Computed values

Rb₂Ga₂As₂O₇ (space group P3̄m1)
functional: a fit to the RPA's screening (on r2SCAN's bands)
range-separation parameter: 1.29 Å⁻¹

Cs3KHBr5 (space group P63/m)
functional: a fit to the RPA's screening (on r2SCAN's bands)
range-separation parameter: 1.20 Å⁻¹

KICl2 (space group Pa-3)
functional: a fit to the RPA's screening (on r2SCAN's bands)
range-separation parameter: 1.21 Å⁻¹

AgAlTe₂ (space group I4̄2d)
functional: a fit to the RPA's screening (on r2SCAN's bands)
range-separation parameter: 1.16 Å⁻¹

Pb₂SnF₆ (space group Aem2)
functional: a fit to the RPA's screening (on r2SCAN's bands)
range-separation parameter: 1.28 Å⁻¹

Na₂ZnSiS₄ (space group I4̄)
functional: a fit to the RPA's screening (on r2SCAN's bands)
range-separation parameter: 1.20 Å⁻¹

Na₂GeTeO₆ (space group R3)
functional: a fit to the RPA's screening (on r2SCAN's bands)
range-separation parameter: 1.40 Å⁻¹

RbNaS (space group P4/nmm)
functional: a fit to the RPA's screening (on r2SCAN's bands)
range-separation parameter: 1.17 Å⁻¹

LiCu₃S₂ (space group P4̄m2)
functional: a fit to the RPA's screening (on r2SCAN's bands)
range-separation parameter: 1.33 Å⁻¹

AgBiSCl2 (space group Cmcm)
functional: a fit to the RPA's screening (on r2SCAN's bands)
range-separation parameter: 1.26 Å⁻¹

CsCaICl₂ (space group Cmcm)
functional: a fit to the RPA's screening (on r2SCAN's bands)
range-separation parameter: 1.23 Å⁻¹

InOI (space group Pmmn)
functional: a fit to the RPA's screening (on r2SCAN's bands)
range-separation parameter: 1.24 Å⁻¹

PbF2 (space group P-3m1)
functional: a fit to the RPA's screening (on r2SCAN's bands)
range-separation parameter: 1.30 Å⁻¹

ordered NaBr₀.₄Cl₀.₆ (space group R3̄m)
functional: a fit to the RPA's screening (on r2SCAN's bands)
range-separation parameter: 1.21 Å⁻¹

In₄As₂Se₃ (space group Imm2)
functional: a fit to the RPA's screening (on r2SCAN's bands)
range-separation parameter: 1.14 Å⁻¹

CsSb3O4I2 (space group P1)
functional: a fit to the RPA's screening (on r2SCAN's bands)
range-separation parameter: 1.18 Å⁻¹